Simulation summary

Formula & Space group & System & experiment & Theory & Remark & Result \\
\hline
α-AgCuPO₄ & - & - & - & r2SCAN+rVV10 & - & calculated band gap 1.05 eV \\
SrNi₄Si & Cccm, orthorhombic & - & - & r2SCAN & - & density 6.85 g/cm³; energy above competing phases 87 meV/atom; cohesive energy 4.43 eV/atom; states at Fermi level 0.45 per eV per atom \\
LiLa₃HfTiO₉ & Pc, monoclinic & - & - & HSE06 & - & calculated least direct gap 5.13 eV; calculated band gap with spin-orbit coupling 5.11 eV \\
KFe₄N₄ & I4/m, tetragonal & - & - & r2SCAN & - & volume 12.0 Å³ per atom \\
La2Mg3Ge3 & Im-3m & no spin & - & r2SCAN & - & volume 24.7 Å³ per atom \\
OsTe₂ & Pa3̄, cubic & - & - & r2SCAN & - & formation energy -0.13 eV per atom \\
Ti₄MoN₄ & I4/m, tetragonal & - & - & r2SCAN & - & density 6.10 g/cm³; energy above competing phases 98 meV/atom; cohesive energy 6.46 eV/atom; states at Fermi level 0.29 per eV per atom \\
RuPoBr₆ & P3̄1c, trigonal & - & - & HSE06+D3 & - & calculated band gap 1.86 eV \\
La₂FeTiAsN₃ & P4/nmm, tetragonal & (001) surface plane & - & r2SCAN & - & ionization potential 2.81 eV \\
CaMn₃V₄O₁₂ & C2/m, monoclinic & - & - & r2SCAN+U & - & net magnetic moment 0.95 μB per atom \\
Al₂Sn₃N₄ & P3m1, trigonal & - & - & r2SCAN+rVV10 & - & net magnetic moment 0.01 μB per atom \\
Cs₂Ba₄Fe₄Sn₃O₁₇ & R32, rhombohedral & - & - & HSE06 & - & calculated band gap 2.17 eV \\
Li2Pd2H & Cmce & - & - & PBEsol & - & net magnetic moment 0.00 μB per atom \\
Mn2RhIr & P4/mmm & - & - & r2SCAN & - & volume 13.6 Å³ per atom \\
CaPtH₆ & R3̄m, rhombohedral & - & - & r2SCAN & - & energy above competing phases 18 meV/atom \\
MnThN₃ & Pm3̄m, cubic & (110) surface plane & - & PBEsol & perhaps lowered by a distortion & surface energy 1.11 J/m² \\
AlAsS₃ & C2/m, monoclinic & - & - & HSE06 & - & calculated least direct gap 2.02 eV \\
FeCo₃ & P6̄m2, hexagonal & (101̄1) surface plane & - & r2SCAN & - & surface energy 2.35 J/m² \\
gamma-GeSi₂N₄ & - & - & - & r2SCAN & - & formation energy -0.81 eV per atom \\
IrMo₅Te₈ & P1, triclinic & spin polarization neglected & - & r2SCAN+rVV10 & - & density 7.92 g/cm³; cohesive energy 4.43 eV/atom; states at Fermi level 0.472 per eV per atom \\
SrCaPd₂O₅ & P1̄, triclinic & - & - & r2SCAN & - & calculated band gap 0.67 eV \\
Be₁₃C₅N₂ & P4/mmm, tetragonal & - & - & HSE06 & - & calculated least direct gap 2.40 eV \\
NaReSiO₆ & R3̄, rhombohedral & - & - & r2SCAN & - & formation energy -2.21 eV per atom \\
TaNbO₄ & P2₁, monoclinic & - & - & r2SCAN & - & density 8.00 g/cm³; energy above competing phases 47 meV/atom; cohesive energy 7.13 eV/atom \\
BeH(BH₄) & I2₁2₁2₁, orthorhombic & (110) surface plane & - & r2SCAN & - & surface energy 0.19 J/m² \\
BaHfSnTe5 & I4/mmm & - & - & r2SCAN & - & density 6.52 g/cm³; energy above competing phases 247 meV/atom; cohesive energy 3.62 eV/atom; states at Fermi level 0.38 per eV per atom \\
YMoO₃ & Pnma, orthorhombic & (001) surface plane & - & r2SCAN+U & - & surface energy 1.70 J/m² \\
WMn₂B₂C & Cmmm, orthorhombic & (010) surface plane & - & r2SCAN & - & surface energy 1.94 J/m² \\
TlAgS₂ & P1̄, triclinic & spin polarization neglected & - & r2SCAN & - & density 6.05 g/cm³; cohesive energy 2.88 eV/atom \\
B₁₂OS & R3m, rhombohedral & - & - & HSE06 & - & calculated band gap 3.27 eV \\
Cs5GeO3(NH)(NH2) & C2/m & gap: HSE06, wavelength: 589, thickness: 500 & - & r2SCAN with independent particles and HSE06's gap, at 589 nm & - & refractive index at 589 nm, if that lies below the direct gap 1.79; birefringence at 589 nm, if that lies below the direct gap 0.050 \\
ZnI₂ & I4̄2d, tetragonal & - & ZnI2 (I41/acd): density = 4.736 g/cm³ (298 K), cohesive energy = 132 kcal/mol & r2SCAN & - & density 4.56 g/cm³; cohesive energy 2.03 eV/atom \\